| crystal | symmetry | experimental value | method | computed E_gap [eV] |
|---|---|---|---|---|
| ordered Ga0.8Al0.2Sb | R3m, No. 160 | Ga0.8Al0.2Sb (alloy, F-43m): band gap 0.94 eV (300 K, cast ingot, p-type 8.6e17 to 2.8e18 cm-3, optical) | HSE06 hybrid DFT | 0.86 |